We ran r²SCAN ΔSCF on antisite Si on the N sublattice next to antisite Si on the N sublattice in β-silicon nitride (charge 0, on the N site with 3 Si at 1.73 Å, atom: Si with 4 N at 1.74 to 1.76 Å, 3.6 Å from the defect) (remark: such values missed their lab check; the frozen core may make Si's shifts 10 to 20% too large) and found that its binding-energy shift of the Si 2p photoemission peak from its position in the defect-free material is 0.21 eV, its initial-state Si 2p binding-energy shift with respect to the pristine crystal is 0.25 eV and its ΔE<sub>B</sub>(Si 2p) due to final-state effects (vs. the pristine host) is -0.04 eV. We ran HISS on the Ru interstitial in monoclinic hafnia (P2<sub>1</sub>/c, #14) (net magnetization 1 μB (q = +3), 2 μB (q = +2)) (remark: a lower electronic state was found; the spin is unsure; the host also self-traps holes; such barriers missed their lab check, and real ones can be far lower) and found that its hole capture barrier E<sub>b</sub> (classical, CCD, initial charge state q = +2) is 0.24 eV and its Marcus barrier for hole capture in charge state +2 is 0.01 eV.